Simulation summary

formula	space group	case	method	remark	result
CuSnO2	P4mm	-	vdW-DF-cx	doubtful: it includes the strain energy of another functional's geometry	ΔEf -0.87 eV atom⁻¹
Zn₃CaTe₄	Amm2, no. 38	-	HSE06@PBE	-	calculated smallest direct gap 1.812 eV
Ga₂BeO₄	P2₁/m, no. 11	(001)-plane biaxial strain: +1.2%	GFN1-xTB (tight binding)	without LO-TO splitting	highest phonon wavenumber at q = 0 (without LO–TO splitting) 672 cm⁻¹
AlRuLa₂O₆	I4/m, no. 87	+1.5% biaxial strain in (001), no Poisson relaxation	PBE	-	calculated E_gap 0.00 eV
Mn3Cu2TeO8	R-3m	-	PBE+U	-	ΔEf -1.56 eV atom⁻¹
SbAsP₂	P1, no. 1	-	LDA	-	average volume per atom 21.5 Å3/atom
Sn₂GeSi₅	Pm, no. 6	(100)-plane biaxial strain: +3%	r2SCAN	-	calculated E_gap 0.00 eV
Bi₂LaCsO₇	P4/mmm, no. 123	-	r2SCAN	-	average volume per atom 17.5 Å3/atom
ZnHgCd₂S₄	P3m1, no. 156	[112̄0] axis strained uniaxially by -2%	SevenNet-l3i5 (machine-learned potential)	-	average volume per atom 24.8 Å3/atom
Al₂Ce₂GeSi	Imm2, no. 44	[001] axis strained uniaxially by -2%	PBE	-	net spin moment 0.31 μB per atom
SnTiSe₄	P3m1, no. 156	-	PET-MAD-S 1.6+D3(BJ) (machine-learned potential)	-	G_Hill 19.52 GPa; E_VRH 49.44 GPa; elastic constant C11 115.6 GPa; elastic constant C12 33.20 GPa; elastic constant C13 9.79 GPa; elastic constant C33 37.23 GPa
LiAsF6	R-3	+1.6% biaxial strain in the (0001) plane	LDA	doubtful: the pseudopotential, basis or grid may have caused an error	total energy per atom referenced to zero strain -0.079 meV atom⁻¹; mean in-plane stress (negative in compression) 0.638 GPa